First-principles data

Calculations on Ta5Fe in P4/mmm with LDA yield a total magnetic moment per atom of 0.06 μ_B/atom.
Calculations on FePd in Fddd with LAK yield a total magnetic moment per atom of 1.74 μ_B/atom. In the lab, FePd (disordered fcc, Fm-3m) shows a saturation moment per atom of 1.5 μB (298 K, atomically disordered).
Calculations on Ag2FeVS4 in Amm2 with r²SCAN (remark: not the ground state) yield a total magnetic moment per atom of 0.14 μ_B/atom.
Calculations on MgMnPt2 in Pmmm (external pressure of 3 GPa) with r²SCAN yield a total magnetic moment per atom of 0.00 μ_B/atom.